Calculations on a near-interface Si dangling bond with two O and one Si back-bonds at SiO<sub>2</sub> on Si(110) (1.4 Å into the amorphous SiO2 from interface 1, total charge -1, reaction: Si-H → H in one of that atom's back bonds) with r2SCAN (remark: one path at one site in one model; the bonds that change differ from those named; the same calculation in HSE06 missed its lab check) yield an energy of the transition state relative to the neutral passivated site alone and an electron at the conduction edge of Si of 2.86 eV.